Within DFT (r2SCAN), Ge2 Ir1 Y2 (C2/m, no. 12) is found to have a formation energy of -1.02 eV per atom. Hf3ZnO (Cmcm) was studied in DFT (r2SCAN), where its formation energy equals -1.23 eV per atom. dolomite-type BaTi(BO$_3$)$_2$ (R-3, no. 148) was studied in DFT (r2SCAN), where its bulk modulus equals 106 GPa. Ge3 P4 (P-43m, no. 215) was studied in DFT (r2SCAN), where its volume equals 20.4 Å³ per atom. Be1 Mg1 S2 (I-42d, no. 122) was studied in DFT (r2SCAN), where its density equals 2.23 g/cm³, its energy above competing phases equals 63 meV/atom and its cohesive energy equals 4.24 eV/atom. The (10-14) surface of Ba4Ta2O9 (P63/m) was studied in DFT (r2SCAN), where its surface energy equals 0.74 J/m². Ag1 Te5 (001) (Cmcm, no. 63) was studied in r²SCAN+rVV10, where its work function equals 5.05 eV. Al3 Si1 Sr2 (Pmm2, no. 25) was studied in DFT (r2SCAN), where its magnetic moment equals 0.00 μB per atom.